crystal	system	functional	remark	electron SBH at the interface on the tail side of the polarization vector [eV]	EC − EF at the interface that the polarisation points towards [eV]	Schottky barrier for holes ΦBp (P away from the contact) [eV]	depth of the valence-band maximum below the electrode Fermi level (P toward the interface) [eV]
short-circuited Ti(0001)/wurtzite Al0.67Sc0.33N(0001)/Ti(0001) capacitor	8 cation planes thick, ordered alloy with zigzag chains of the rarer cation, hcp Ti strained to fit the film, single domain	PBEsol with a finer k-mesh on r²SCAN+rVV10 geometries	the same calculation in HSE06 missed its lab check; an electrode reconstructed; an interface reacted	0.63	0.86	2.12	1.90
hexagonal wurtzite AlN(0001) slab between the Ti-terminated (111) surfaces of two TiN electrodes shorted together	12 cation planes thick, rock-salt TiN strained to fit the film, abrupt single-domain model	PBEsol with a finer k-mesh on r²SCAN+rVV10 geometries	the same calculation in HSE06 missed its lab check; sensitive to spin	1.81	2.09	2.42	2.14
short-circuited metal-insulator-metal stack (metal: Ni(111), insulator: wurtzite Al0.75Sc0.25N(0001))	8 cation planes thick, ordered alloy with zigzag chains of the rarer cation, fcc Ni strained to fit the film, abrupt single-domain model	PBEsol with a finer k-mesh on r²SCAN+rVV10 geometries	the same calculation in HSE06 missed its lab check	1.76	2.04	1.83	1.55
a shorted capacitor of tetragonal (P4mm) PbZr0.5Ti0.5O3 (001) between SrO-ended SrRuO3(001) electrodes	17 cation planes thick, ending in (Zr,Ti)O2, ordered alloy, cubic perovskite SrRuO3 strained to fit the film, abrupt single-domain model	PBEsol with a finer k-mesh on r²SCAN+rVV10 geometries	the same calculation in HSE06 missed its lab check; sensitive to spin; a band edge is near the Fermi level in r2SCAN+rVV10, so carriers may spill into the film	1.81	0.00	0.62	2.43
a shorted capacitor of wurtzite AlN (0001) between N-ended HfN(111) electrodes	8 cation planes thick, rock-salt HfN strained to fit the film, abrupt single-domain model	PBEsol on r²SCAN+rVV10 geometries	the same calculation in HSE06 missed its lab check	0.79	2.37	3.47	1.89
short-circuited VN(111)/ZrO2(001)/VN(111) capacitor with a polar Pca2_1 film and N-terminated electrodes	8 cation planes thick, rock-salt VN strained to fit the film, abrupt single-domain model, polarization counted from cubic fluorite	HSE06 band edges on the r²SCAN+rVV10 line-up	this method missed its lab check; the electrode is strained by up to 5.0%; an electrode reconstructed	2.46	2.95	3.12	2.63
ferroelectric Pca2_1 Hf0.5Zr0.5O2(001) film sandwiched between Ru(0001) electrodes under short-circuit conditions	8 cation planes thick, ordered alloy, hcp Ru strained to fit the film, abrupt single-domain model, polarization counted from cubic fluorite	PBEsol on r²SCAN+rVV10 geometries	the same calculation in HSE06 missed its lab check; the electrode is strained by up to 5.9%	1.86	2.04	2.19	2.01
a shorted capacitor of wurtzite AlN (0001) between CoAl(110) electrodes	8 cation planes thick, CsCl-type CoAl strained to fit the film, abrupt single-domain model	HSE06 band edges on the r²SCAN+rVV10 line-up	this method missed its lab check	2.61	3.16	3.07	2.52
a shorted capacitor of tetragonal (P4mm) BaTiO3 (001) between Pt(001) electrodes	17 cation planes thick, ending in TiO2, fcc Pt strained to fit the film, abrupt single-domain model	spin-polarized r²SCAN+rVV10 on geometries relaxed without spin	the same calculation in HSE06 missed its lab check; carriers spilled into the film in r2SCAN+rVV10, so barriers and fields reflect a pinned band edge, not the interface	0.31	-0.29	1.90	2.50
a shorted capacitor of tetragonal (P4mm) PbTiO3 (001) between Pt(001) electrodes	17 cation planes thick, ending in PbO, at -3% biaxial strain, fcc Pt strained to fit the film, abrupt single-domain model	PBEsol on r²SCAN+rVV10 geometries	the same calculation in HSE06 missed its lab check; a band edge may be pinned at the Fermi level	1.46	0.74	0.27	0.99
short-circuited metal-insulator-metal stack (metal: Pt(111), insulator: wurtzite ZnO(0001))	8 cation planes thick, fcc Pt strained to fit the film, abrupt single-domain model	r²SCAN+rVV10	the same calculation in HSE06 missed its lab check; carriers spilled into the film in r2SCAN+rVV10, so barriers and fields reflect a pinned band edge, not the interface	-0.11	0.52	1.30	0.67
shorted ferroelectric capacitor with P4mm KNbO3(001) meeting the terminal Ir plane of IrAl(001) at both interfaces	17 cation planes thick, ending in KO, CsCl-type IrAl strained to fit the film, abrupt single-domain model	RPBE on r²SCAN+rVV10 geometries	the same calculation in HSE06 missed its lab check; the electrode is strained by up to 6.1%; sensitive to the k-mesh; carriers spilled into the film in r2SCAN+rVV10, so barriers and fields reflect a pinned band edge, not the interface	0.39	-0.33	1.25	1.96